Simulation summary

Au3NbZr4 in P4/mmm by r²SCAN → interband ε2 (0.5 eV) 121, interband ε2 (0.75 eV) 74, interband ε2 (1 eV) 42, interband ε2 (1.25 eV) 28, interband ε2 (1.5 eV) 22, interband ε2 (2 eV) 15